Calculated properties

1. SnW2O8 (P2/c): r2SCAN ion-clamped dielectric constant 4.35, ε0 − ε∞ 8.79, refraction index 2.09, birefringence 0.117, below-bandgap Fresnel reflectance 0.124, electronic dipole polarizability 17.1 Å³ per formula unit
2. CaMg6VO8 (P4/mmm): HSE06 ion-clamped dielectric constant 3.35, refraction index 1.83, birefringence 0.049, below-bandgap Fresnel reflectance 0.086, electronic dipole polarizability 16.9 Å³ per formula unit
3. TiV2MoO6 (R3): HSE06 ion-clamped dielectric constant 7.72, refraction index 2.78, birefringence 0.044, below-bandgap Fresnel reflectance 0.221, electronic dipole polarizability 17.7 Å³ per formula unit
4. Cs2MgH4 (I4/mmm): r2SCAN ion-clamped dielectric constant 3.38, ε0 − ε∞ 5.79, refraction index 1.84, birefringence 0.057, below-bandgap Fresnel reflectance 0.087, electronic dipole polarizability 14.4 Å³ per formula unit
5. SrCrSn(PO4)3 (R-3): HSE06 ion-clamped dielectric constant 2.86, refraction index 1.69, birefringence 0.026, below-bandgap Fresnel reflectance 0.066, electronic dipole polarizability 21.1 Å³ per formula unit
6. Li4TeO5 (P-1): HSE06 ion-clamped dielectric constant 3.13, refraction index 1.77, birefringence 0.077, below-bandgap Fresnel reflectance 0.077, electronic dipole polarizability 9.03 Å³ per formula unit
7. magnesium hexafluorostannate (R-3): r2SCAN ion-clamped dielectric constant 2.02, ε0 − ε∞ 2.78, refraction index 1.42, birefringence 0.003, below-bandgap Fresnel reflectance 0.030, electronic dipole polarizability 6.50 Å³ per formula unit
8. monoclinic manganese metagermanate: r2SCAN+U and HSE06 ion-clamped dielectric constant 3.54, ε0 − ε∞ 6.36, refraction index 1.88, birefringence 0.045, below-bandgap Fresnel reflectance 0.093, electronic dipole polarizability 6.52 Å³ per formula unit; vs measured: MnGeO3 (orthopyroxene (enstatite type), Pbca): refractive index = 1.833 (single crystal, at 589 nm, middle principal value)
9. Sr2Ag(BO3)2 (C2/m): r2SCAN and HSE06 ion-clamped dielectric constant 4.08, ε0 − ε∞ 6.11, refraction index 2.02, birefringence 0.630, below-bandgap Fresnel reflectance 0.114, electronic dipole polarizability 16.8 Å³ per formula unit
10. Ba2Co(PO4)2 (P21/c): HSE06 ion-clamped dielectric constant 2.83, refraction index 1.68, birefringence 0.020, below-bandgap Fresnel reflectance 0.065, electronic dipole polarizability 17.3 Å³ per formula unit
11. CoAs2O6 (P-31m): HSE06 ion-clamped dielectric constant 3.80, refraction index 1.95, birefringence 0.140, below-bandgap Fresnel reflectance 0.104, electronic dipole polarizability 10.3 Å³ per formula unit
12. dicalcium aluminate (Ima2): HSE06 ion-clamped dielectric constant 3.10, refraction index 1.76, birefringence 0.010, below-bandgap Fresnel reflectance 0.076, electronic dipole polarizability 9.98 Å³ per formula unit
13. NiCoGeO4 (Imma): HSE06 ion-clamped dielectric constant 4.10, refraction index 2.03, birefringence 0.009, below-bandgap Fresnel reflectance 0.115, electronic dipole polarizability 8.64 Å³ per formula unit
14. Ca2MgSb2 (Cmc21): r2SCAN and r2SCAN+rVV10 ion-clamped dielectric constant 9.24, ε0 − ε∞ 7.52, refraction index 3.04, birefringence 0.052, below-bandgap Fresnel reflectance 0.255, electronic dipole polarizability 25.9 Å³ per formula unit
15. KIn3Cr2O8(OH)6 (R-3m): HSE06 ion-clamped dielectric constant 3.01, refraction index 1.73, birefringence 0.021, below-bandgap Fresnel reflectance 0.072, electronic dipole polarizability 29.9 Å³ per formula unit
16. LaAg2BiO2Se2 (P4mm): r2SCAN ion-clamped dielectric constant 8.98, refraction index 3.00, birefringence 0.195, below-bandgap Fresnel reflectance 0.250, electronic dipole polarizability 27.2 Å³ per formula unit, max. polar LO freq. 499 1/cm
17. CuMnF6 (R-3): r2SCAN+U and HSE06 ion-clamped dielectric constant 2.96, ε0 − ε∞ 2.96, refraction index 1.72, birefringence 0.036, below-bandgap Fresnel reflectance 0.070, electronic dipole polarizability 8.69 Å³ per formula unit
18. Y3WO6(BO3) (P63): HSE06 ion-clamped dielectric constant 3.89, refraction index 1.97, birefringence 0.023, below-bandgap Fresnel reflectance 0.107, electronic dipole polarizability 19.4 Å³ per formula unit
19. Na4Cd2Si3O10 (C2/c): r2SCAN ion-clamped dielectric constant 2.71, ε0 − ε∞ 3.62, refraction index 1.65, birefringence 0.024, below-bandgap Fresnel reflectance 0.060, electronic dipole polarizability 21.8 Å³ per formula unit
20. praseodymium phosphate (P21/c): HSE06 ion-clamped dielectric constant 3.17, refraction index 1.78, birefringence 0.065, below-bandgap Fresnel reflectance 0.079, electronic dipole polarizability 7.52 Å³ per formula unit
21. InNF (C2/m): HSE06 ion-clamped dielectric constant 3.84, refraction index 1.96, birefringence 0.408, below-bandgap Fresnel reflectance 0.105, electronic dipole polarizability 7.24 Å³ per formula unit
22. LaCo3O6 (C2/m): HSE06 ion-clamped dielectric constant 4.89, refraction index 2.21, birefringence 0.281, below-bandgap Fresnel reflectance 0.142, electronic dipole polarizability 15.6 Å³ per formula unit
23. Ca3ZnO4 (Pmn21): HSE06 ion-clamped dielectric constant 3.15, refraction index 1.78, birefringence 0.022, below-bandgap Fresnel reflectance 0.078, electronic dipole polarizability 12.0 Å³ per formula unit
24. HfNF (P21/c): r2SCAN ion-clamped dielectric constant 5.18, ε0 − ε∞ 16.0, refraction index 2.28, birefringence 0.595, below-bandgap Fresnel reflectance 0.152, electronic dipole polarizability 5.17 Å³ per formula unit